First-principles data

- orthorhombic Ta$_5$Nb$_4$ in Fmmm, #69, -0.75% axial strain in the [010] direction: r²SCAN lattice parameter along the a axis 4.681 Å, b 9.841 Å, c 14.07 Å, crystallographic density D$_x$ 13.08 g/cm3, avg. NN distance r$_{NN}$ 2.842 Å, d$_{min}$(Ta–first shell) 2.842 Å
- orthorhombic MoOs$_3$ in Pmmn, #59, biaxially strained by -0.75% in the (100) plane: r²SCAN lattice parameter along the a axis 4.385 Å, b 5.467 Å, c 4.747 Å, crystallographic density D$_x$ 19.45 g/cm3, avg. NN distance r$_{NN}$ 2.696 Å, d$_{min}$(Mo–first shell) 2.700 Å
- monoclinic TlInSn$_2$Bi$_2$ in Pm, #6: GGA-PBEsol lattice parameter along the a axis 5.885 Å, b 3.395 Å, c 8.507 Å, crystallographic density D$_x$ 9.522 g/cm3, avg. NN distance r$_{NN}$ 3.363 Å
- tetragonal Mg$_3$La$_4$Ag in P4/mmm, #123: r²SCAN lattice parameter along the a axis 3.949 Å, c 15.58 Å, crystallographic density D$_x$ 5.035 g/cm3, avg. NN distance r$_{NN}$ 3.379 Å